DFT results

TaV2Nb2Si10 in I4/mmm, at 7.5 GPa by OFR2 -> average DOS within approximately ±0.4 eV of the Fermi level 0.359 states/eV per atom
NaCl-type lutetium bismuthide by vdW-DF2 -> heat of formation -0.66 eV/atom
Cs2CdZnF6 in P4/mmm, tetragonal, P4/mmm ordering, 33% unlike pairs by r2SCAN -> average volume per atom 16.6 Å^3/atom
SrAu3Ni2 in P6/mmm, hexagonal by PBEsol -> lowest zone-center optical phonon frequency (negative if imaginary) 58.24 1/cm
FeO4 in I-42m, tetragonal by PET-OMat-S+D3(BJ) (machine-learned potential) -> c44 6.27 GPa, Poisson's ratio (Hill) 0.052
NiGe4 in P3_121, trigonal, (0001) plane strained biaxially by +2% by PBEsol -> computed band-gap energy 0.00 eV
CuNbO3 in R-3 by WC (remark: doubtful: it includes the strain energy of another functional's geometry) -> heat of formation -1.91 eV/atom
VPtAl in P6_3/mmc, hexagonal, without spin polarization by optPBE-vdW -> average volume per atom 14.6 Å^3/atom
MgZn4S3Se2 in Imm2 by PBEsol -> bulk modulus K 68 GPa
Co15AgSn4 in P4/mmm by HSE06 -> net spin moment 1.37 μB per atom
Fe4ZnGa3 in R-3m, rhombohedral, -2.4% [1-100] uniaxial strain, lateral dimensions fixed by HSE06 -> average DOS within approximately ±0.2 eV of the Fermi level 0.254 states/eV per atom, spin polarization ratio near the Fermi energy -25.74 %, largest local magnetic moment (spin contribution) 2.640 μB
CuAg3 in Pm-3m, cubic by PBEsol -> average volume per atom 15.5 Å^3/atom
SrMn2F6 in P-31m, trigonal by PBEsol -> average volume per atom 15.1 Å^3/atom
Ca2Pd6B in Fm-3m, cubic by HSE03 -> computed band-gap energy 0.00 eV
Ag2BiPO6 in C2/m by HSE06 -> mean distance between the bismuth site and the 2 closest atoms 2.015 Å
Ga6BAs7 in R3m, rhombohedral, at the lattice parameters of Al6BAs7 by HSE06 -> computed Eg (direct) 0.636 eV